DFT results

[ωB97M-V/SMD//B3LYP-D4 with 12 explicit outer waters] aqueous acid–base equilibrium [GeF3(OH)(H2O)2] ⇌ [GeF3(OH)2]⁻ + H⁺ + H2O (remark: this method missed its lab check; the method's mean absolute error on like measurements is 1.6 log units): pK_a at 25 °C = 4.4, standard Gibbs free energy change for the reaction at 25 °C = 25.0 kJ mol⁻¹
[r2SCAN molecular dynamics] Si(100)-(2×1), with one Cl on each dimer atom, then modified (Cl replaced by F: 5.1 per nm²), recoil ejection of F from the surface, kick along the outward normal to the F atom, which has 1 F-Si bond to the surface and lies 0.42 Å below the highest atom, 1.18 nm² cell at 0 K (remark: this method missed its lab check on differences between elements' cohesive energies; from the kinematics of one elastic head-on hit from behind, so not a sputtering threshold): lowest helium ion kinetic energy that can impart the threshold recoil = 11.7 eV, lowest neon ion kinetic energy that can impart the threshold recoil = 6.75 eV, lowest argon ion kinetic energy that can impart the threshold recoil = 7.72 eV, lowest krypton ion kinetic energy that can impart the threshold recoil = 11.2 eV, lowest xenon ion kinetic energy that can impart the threshold recoil = 15.3 eV, min. e-beam energy for threshold recoil = 55.4 keV
[transition-state theory on r2SCAN+rVV10] amorphous MoO3 with 4.1 OH per nm² (a model of molybdenum's native oxide), trimethoxy(propyl)silane adsorbed, 1.46 nm² cell (remark: not checked against measurements; one patch of a glass that a learned potential made): Ea(molecular desorption, 250 °C) in the Arrhenius rate law = 1.01 eV, log10 of the attempt frequency for molecular desorption in s⁻¹ at 250 °C = 19.7, base-10 logarithm of the rate constant for desorption of the intact molecule in s⁻¹ at 150 °C = 7.6, base-10 logarithm of the rate constant for desorption of the intact molecule in s⁻¹ at 250 °C = 10.0, base-10 logarithm of the rate constant for desorption of the intact molecule in s⁻¹ at 350 °C = 11.5, base-10 logarithm of the rate constant for desorption of the intact molecule in s⁻¹ at 450 °C = 12.6
[DD-PBE0 on HSE06 geometries] α-quartz SiO2 (P3221), Au on Si's site, charge +1, spin 1, about C1 symmetry, nucleus: O with 1 Si at 1.67 Å and 1 Au at 1.89 Å, 1.89 Å from the atom with the most spin, mean of 2 alike: isotropic hyperfine parameter a for ¹⁷O = -5.33 MHz, uniaxial hyperfine constant b of the oxygen-17 nucleus (A∥ = a + 2b) = -33.8 MHz, nuclear quadrupole coupling constant of ¹⁷O = -9.66 MHz, Voronoi spin population of the atom = 0.375 electrons